An O atom (bonded to 1 In, 1 Ga and 1 Zn; 3.62 Å from the defect) at an O vacancy holding one H (charge -1; as H on metal; the missing O was bonded to 2 In and 1 Ga; nearest metals In at 1.9 Å, In at 2.5 Å, Ga at 3.1 Å, Ga at 3.7 Å and Ga at 3.8 Å) in InGaZnO4 with an amorphous structure was studied in r²SCAN (remark: not checked against measurements; a learned potential made the glass; it may ionize in a larger cell; metals trap two of the electrons, and in HSE06 such forms are almost never as stable as charge +1; without the cell's charged background, about 0.2 eV higher per unit of positive charge; with the core hole its sign may differ), where its initial-state O 1s core-level binding energy shift relative to the O average in the defect-free film equals -0.26 eV and its initial-state contribution to the O 1s binding energy shift, referenced to the same atom with no defect present equals -0.01 eV.